Computed values

Q: What does the study of adsorption in HSE06+D4 (starting from r²SCAN's structures) give for the (0001) surface plane of molybdenum gold nitride (Mo3Au2N2) in P6_3/mmc?
A: The ΔE_ads(CO) at the HSE06-D4 level is -0.66 eV.